DFT results

Q: What does r²SCAN give for NaBiS₂ (sodium bismuth sulfide) in I4₁/amd, No. 141 (-0.5% [110] uniaxial strain)?
A: The total energy per atom referenced to zero strain is 0.124 meV/atom and the σ_uniaxial (tensile > 0) is -0.366 GPa.